Computed values

[vdW-DF-C09] InCrHf2 (Cmmm, No. 65): density of states within about 0.4 eV of the Fermi level = 0.717 states/eV per atom
[PBEsol] SrP (C2/m): density of states within about 0.4 eV of the Fermi level = 0.663 states/eV per atom, highest zone-centre vibration of the computed cell = 512.6 cm⁻¹
[TM] NiCoLaAs2 (F222, No. 22): density of states within about 0.4 eV of the Fermi level = 0.686 states/eV per atom, spin polarisation near the Fermi level = -33.29 %, largest spin moment on one atom = 0.896 μB
[optB86b-vdW] BaCa3Zn2 (P4mm): density of states within about 0.4 eV of the Fermi level = 0.892 states/eV per atom
[PBEsol] V5NbC2N4 (Amm2): density of states within about 0.4 eV of the Fermi level = 0.358 states/eV per atom, shear modulus (Hill average) = 153.9 GPa, Young's modulus (Hill average) = 392.8 GPa, Poisson's ratio (Hill average) = 0.276, longitudinal speed of sound in a polycrystal = 8.925 km/s, transverse speed of sound in a polycrystal = 4.966 km/s
[r2SCAN] BaHfAu2Ga2 (Amm2): density of states within about 0.4 eV of the Fermi level = 0.391 states/eV per atom
[PBEsol+D3(BJ)] Sn5GeSi3C3 (Cm, No. 8), +1% biaxial strain in the (010) plane: density of states within about 0.4 eV of the Fermi level = 0.130 states/eV per atom
[AM05] CaAg2 (C2/m): density of states within about 0.4 eV of the Fermi level = 0.392 states/eV per atom